First-principles data

Q: What does PET-OMAD-S (machine-learned potential) give for Pb$_{5}$Sn$_{2}$Se$_{7}$ (Immm, #71) (Immm site ordering, fraction of unlike pairs = 43%) (remark: without LO-TO splitting)?
A: The top optical phonon is 140 cm⁻¹.